Calculations on Al4TiC4 (space group P-3m1) (+3% uniaxial strain along [1-100]) with PET-OMat-S (machine-learned potential) yield a strain energy per atom of 8.610 meV/atom and a stress along the uniaxial loading direction (positive for tension) of 8.002 GPa.

Calculations on KCaLuH6 (space group P-6m2) with DFT-r2SCAN yield a directional harmonic mean hole mass ⟨1/mh*⟩⁻¹ of 0.809 mₑ.

With PBE+D3(BJ), we obtain for Mo4Se4TeS3 (space group Cm) (+3% uniaxial strain along [100], other dimensions held) a directional harmonic mean hole mass ⟨1/mh*⟩⁻¹ of 1.138 mₑ, a strain energy per atom of 2.845 meV/atom and a stress along the uniaxial loading direction (positive for tension) of 1.401 GPa.

Calculations on BaSrZrSnO6 (space group F-43m) (+2% biaxial strain parallel to (001), zero out-of-plane strain) with DFT (LDA) yield a strain energy per atom of 13.09 meV/atom and a mean in-plane normal stress in the tension-positive convention of 7.574 GPa.

With RPBE, we obtain for Pb4S3Se (space group Pmmm) (remark: doubtful: it includes the strain energy of another functional's geometry) an energy relative to the I4/mmm ordering of -0.980 meV/atom.

With DFT-PBEsol, we obtain for SnTiO3 (space group Amm2) (at 10 GPa) a me* of 0.78 mₑ.

Calculations on a nanosheet of VSSe (strained -0.5% along both in-plane axes) with DFT-HSE06 (remark: doubtful) yield an electron affinity (EA) of 5.61 eV.

With DFT (LDA), we obtain for MgSnN2 (magnesium tin nitride) (space group R3m) an atomic volume of 13.7 Å³/atom.